Calculated properties

a shorted capacitor of polar (Pca21) Hf0.5Zr0.5O2 (111) between Ir(111) electrodes, 6 cation planes thick, ordered alloy, fcc Ir strained to fit the film, abrupt single-domain model, polarization counted from cubic fluorite, with 1/2 O removed for each outermost cation at its top interface, polarized away from the top interface / PBEsol on r2SCAN+rVV10 geometries (remark: not checked against measurements) / internal electric field along the film normal (positive along the polarization) 1.7 MV/cm
second transition state in the aqueous cleavage of the Si-Si bond of Si(SiH3)3-SiH3 (a cluster model of silicon) by F⁻ with NH4⁺, 3 further explicit waters, etchant at 1 mol/L, its parts already together, direct path with no adduct; at this point: H transfer / B3LYP-D4/C-PCM / Si(central)–Si(leaving) bond length 3.754 Å / abs(ν_imag) 1134 1/cm
CuAu-ordered Ga0.5Al0.5As [P-4m2], Pd dopant on a Ga site (Pd_Ga), atomically ordered alloy / DD-RSH-CAM / d_min(Pd–As), q = +1 2.45 Å / off-centre displacement of the Pd atom at charge +1 0.03 Å / d_min(Pd–As), q = 0 2.44 Å / off-centre displacement of the Pd atom at charge 0 0.07 Å / d_min(Pd–As), q = -1 2.46 Å / off-centre displacement of the Pd atom at charge -1 0.07 Å
bulk GaSb (F-43m) in which Mg substitutes for 6.25% of the Ga (N_Mg = 1.1×10²¹ cm⁻³), neutral dopants in a periodic supercell, lattice constants fixed at the undoped r2SCAN+rVV10 values, without SOC / DFT (r2SCAN) (remark: the same calculation in HSE06 missed its lab check) / Burstein–Moss shift ΔE_BM (undoped host, rigid bands, same hole concentration) 0.711 eV / rigid-band optical mass of the undoped host at the same hole density 0.348 m0 / unscreened plasma energy of the undoped host in the rigid-band approximation at the same hole concentration 2.09 eV
bare (10-10) β-Si3N4, C atom (in CH3; bonded to 3 H, and to Si of the surface; one of 2 alike) of reacted AlMe3 (split into CH3Al (on N) and 2 × CH3 (on Si)), surface coverage 0.76 nm⁻² / r2SCAN on r2SCAN+rVV10 geometries (remark: other products may be lower) / ground-state Bader charge of C -0.81 e / atoms-in-molecules (AIM) charge on C with the core vacancy present and its charge counted -1.43 e / adsorbate Bader electron gain in the core-hole state (overstates charge transfer) 0.21 / max–min spread in initial-state C 1s chemical shifts among like atoms 0.12 eV
a Si dangling bond (backed by three Si) near the interface of Al2O3 on Si(001), 0.5 Å into the Si from interface 2, the lower (001) face of Si against Al2O3, total charge 0, reaction: among the atoms of Si-Cl + H2O, a step that breaks Si-Cl, Al-O and O-H and forms Si-O, Al-Cl and O-H / r2SCAN + harmonic transition-state theory (remark: one path at one site in one model; a more direct path may be much lower; the products have a lower arrangement; only H's modes are counted, with one too many at the saddle; no tunnelling; not checked against measurements) / reverse H/D kinetic isotope effect at 125 °C 0.9 / reverse H/D kinetic isotope effect at 400 °C 0.9
Q³ α-cristobalite SiO2(101) surface (4.9 SiOH nm⁻²), band of the bend of OH bonded to Hf and Si (mixed with the bend of OH bonded to Hf; Hf-O stretch of OH bonded to Hf; the lower in wavenumber of 2 such; 2 modes per cell) at the reacting site before the step Hf-O-H* + SiMe3(NMe2) → Hf-O-SiMe3* + HNMe2 (earlier: HfCl4 binds at O-H and loses Cl as HCl, then H2O replaces the grafted group's Cl with OH, releasing HCl (three times)), in-plane cell area of 1.6 nm² / r2SCAN+rVV10 (remark: such values missed their lab check in r2SCAN+rVV10; less sure, as it couples to atoms that were held) / position of the band's lowest-lying mode in the harmonic approximation 528 1/cm / harmonic frequency ω of the band's highest-frequency mode 539 1/cm
Pca21-phase HfO2 with calcium on 3.12% of its cation sites, 1.56% of its O sites vacant to compensate and a further 1.56% vacant without compensation, relaxed lattice parameters and positions (zero stress), one Hf31CaO62 SQS, no configurational averaging / DFT (LDA) (remark: not checked against measurements) / mean strain-clamped static permittivity, electronic plus ionic 21.2 / mean optical dielectric constant 5.29 / κ along the long axis a (static, fixed strain) 18.9 / static dielectric constant along b at fixed strain 23.0 / static relative permittivity ε_r along the polar c-axis at constant strain 21.8
bare W(110), Cl atom (bonded to Al, and to W of the surface; one of 2 alike) of intact adsorbed AlCl3, coverage 0.88 per nm² / r2SCAN+rVV10 (remark: at best metastable, as a reacted form is lower) / Cl–Al bond length 2.26 Å / interatomic distance of the Cl-W bond (adsorbate to substrate) 2.57 Å / vertical distance above the highest heavy atom of the adsorbate-free surface 2.6 Å
elementary step Al(CH3)3Cl* + * → Al(CH3)2Cl* + CH3* on Rh(100) / harmonic transition-state theory on rev-vdW-DF2 (remark: this method missed its lab check on barriers; further bonds break past the saddle) / log10 of the forward rate coefficient in s⁻¹ at 200 °C 11.8 / log10 of the forward rate coefficient in s⁻¹ at 300 °C 12.0 / log10 of the forward rate coefficient in s⁻¹ at 400 °C 12.1 / log₁₀(k_−1/s⁻¹), reverse step, per site with θ = 1 for each reacting adsorbate, T = 300 °C 0.6
P21/c Hf0.5Zr0.5O2 co-doped with 6.25% La on the cation sublattice and 3.12% Cl on the anion sublattice, relaxed lattice parameters and positions (zero stress), one Hf15Zr15La2O62Cl2 SQS, no configurational averaging / r2SCAN+rVV10 / density ρ 7.848 g/cc / ω_eff of the polar phonons 326 1/cm
lone Re ad-atom directly on MgO(100), with no layer in between / HSE06+D3(BJ)//r2SCAN+rVV10 (remark: the same calculation in r2SCAN+rVV10 missed its lab check on metal adatoms) / ΔE_ads from the free atom (negative = exothermic) -1.051 eV
isolated slab of 6 cation layers cut parallel to the (100) plane of β-Ga2O3 (space group C2/m), 1 Sc on Ga sites per 35 Å² surface cell, in the second cation layer, 2×1 supercell, bare, hkl referred to 12.2 × 3.0 × 5.8 Å / r2SCAN on r2SCAN+rVV10 geometries (remark: not checked against measurements) / solution energy (taking up bixbyite Sc2O3 and giving off β-Ga2O3) 0.250 eV per Sc / ΔE_vac(doped) − ΔE_vac(undoped) with ΔE_vac taken as dopant-side face minus far face -0.17 eV
wurtzite GaN [P63mc], interstitial W, charge +2, spin 1, about Cs symmetry, nucleus: N with 4 Ga at 1.99 to 2.00 Å and 1 W at 2.54 Å, 2.54 Å from the atom with the most spin / PBEsol on HSE06 geometries / isotropic ¹⁴N hfcc 16.4 MHz / dipolar hyperfine coupling T of ¹⁴N (A∥ = A_iso + 2T) 1.01 MHz / ¹⁴N nuclear quadrupole coupling constant 0.29 MHz / Voronoi spin population of the atom 0.077 electrons
N-doped CdTe (F-43m, 9.0×10²⁰ cm⁻³, 6.25% of Te sites substituted), neutral dopants in a periodic supercell, lattice constants fixed at the undoped r2SCAN+rVV10 values, without SOC / HSE06 on r2SCAN geometries (remark: not checked against measurements) / band velocity renormalization v/v_undoped at the Fermi surface (corrected for Brillouin-zone folding) 0.92 / spectral weight of the unfolded band at the Fermi surface 89 % / N band character at E_F 2.4 % / projected weight of the undoped band on the atom to be replaced, at the Fermi surface 5.3 %
indium zinc oxide (amorphous, 2 In per 1 Zn), O atom (bonded to 3 In and 1 Zn; 2.90 Å from the defect) at an O vacancy holding one H (charge -1; as H on metal; the missing O was bonded to 3 In and 1 Zn; nearest metals In at 1.9 Å, In at 2.1 Å, In at 2.6 Å, Zn at 2.7 Å and In at 2.9 Å) / HSE06 on r2SCAN geometries (remark: such values missed their lab check; a learned potential made the glass; it may ionize in a larger cell; metals trap two of the electrons, and in HSE06 such forms are almost never as stable as charge +1; the sign means little, as η is near 1) / NQCC C_Q for ¹⁷O 2.15 MHz